TaPd5 (Cmmm, #65) (biaxial ε∥ = +2.4%, (010) plane) was studied in HSE06, where its lowest optical phonon at the zone centre (negative if imaginary) equals 75.74 cm⁻¹.
Sc3As2S (P-3m1) (+3.6% biaxial strain in the (0001) plane) was studied in HSE06, where its lowest optical phonon at the zone centre (negative if imaginary) equals 110.2 cm⁻¹.
Within MACE-MPA-0 (machine-learned potential), BaSrZr2O6 (Imm2, #44) (same cell size and shape as BaSrPb2O6) is found to have a lowest optical phonon at the zone centre (negative if imaginary) of -49.38 cm⁻¹.
SnSiC (P-3m1, #164) (uniaxial [1-100] strain of +3%, laterally clamped) was studied in PBEsol, where its lowest optical phonon at the zone centre (negative if imaginary) equals 73.95 cm⁻¹.
Tl2AgBiCl6 (Fm-3m) was studied in PBEsol, where its lowest optical phonon at the zone centre (negative if imaginary) equals -70.36 cm⁻¹, its mean electronic relative permittivity equals 5.143, its long-wavelength refractive index (mean over directions) equals 2.268 and its birefringence (extraordinary less ordinary index) equals 0.000.
In2Si2S3O3 (P1, #1) (uniaxial [001] strain of -1%) was studied in r²SCAN, where its lowest optical phonon at the zone centre (negative if imaginary) equals 62.17 cm⁻¹.
W2RhNi (Pmm2) was studied in PBEsol, where its lowest optical phonon at the zone centre (negative if imaginary) equals 85.62 cm⁻¹, its electron-phonon coupling constant λ equals 0.340 and its electrons' mean free path at 300 K equals 6.729 nm.
Rb4AlGa3Si2Ge2 (Imm2, #44) was studied in r²SCAN, where its lowest optical phonon at the zone centre (negative if imaginary) equals 46.26 cm⁻¹.